Computed values

monoclinic arsenic triselenide (C2/m, monoclinic), Cu_As (6-fold site), 1 in 12
functional: DFT (LDA)
remark: doubtful: it includes the strain energy of another functional's geometry
substitution energy: 0.88 eV

hexagonal TiMoS2Te2 (P-6m2, hexagonal), Sc_Mo, 1 in 4
functional: vdW-DF-cx
remark: doubtful: it includes the strain energy of another functional's geometry
substitution energy: -1.47 eV

tetragonal BaMgPt2Al (I-4m2, tetragonal), Pd_Pt, 1 in 10
functional: DFT (r2SCAN)
substitution energy: 0.67 eV

trigonal LaGaGe (P3m1, trigonal), Cu_Ga, 1 in 8
functional: MS0
remark: doubtful: it includes the strain energy of another functional's geometry
substitution energy: 0.04 eV

orthorhombic NbFeIrNi (Pmmm, orthorhombic), Li_Ni, 1 in 8
functional: MACE-MPA-0 (machine-learned potential)
substitution energy: 1.10 eV

Rh2CuAl (Fm-3m), Zn substituting for Cu, 1 in 8
functional: DFT (PBEsol)
substitution energy: -1.13 eV

tetragonal ordered Ta2.5Nb0.5Rh (P-4m2, tetragonal), Ti_Nb, 1 in 4
functional: DFT (r2SCAN)
substitution energy: -0.32 eV

3R delafossite YCuO2, Pb_Y, 1 in 7
functional: DFT (LDA)
remark: doubtful: it includes the strain energy of another functional's geometry
substitution energy: 7.33 eV

tetragonal Sr2Pt3AgSn4 (P-4m2, tetragonal), Ni_Pt (4-fold site), 1 in 12
functional: r2SCAN+rVV10
substitution energy: 1.21 eV

orthorhombic SnTeS4 (Pmn21, orthorhombic), Bi_Te, 1 in 4
functional: r2SCAN+D3(BJ)-ATM
substitution energy: -0.57 eV

tetragonal Sr2Pd4P3Sb (P-4m2, tetragonal), Sn_Sb, 1 in 4
functional: DFT (PBEsol)
substitution energy: 0.00 eV

Hf5Ga (Cmmm), Pb substituting for Ga, 1 in 6
functional: DFT (r2SCAN)
substitution energy: 0.65 eV